Computed values

Experiment gives MgFe2O4 (Fd-3m) a formation enthalpy of -1438 kJ/mol (298 K). Within PBE+D3, MgFe2O4 (Imma) (remark: D3 may have made this false) is found to have a formation energy from the elements of -1.77 eV/atom. pyrite-type zinc disulfide was studied in revTPSS, where its formation energy from the elements equals -0.38 eV/atom.